[r²SCAN] Pd3Cu2 (space group P4/mmm), (001) surface, 9.0 Å film: surface energy = 1.67 J/m²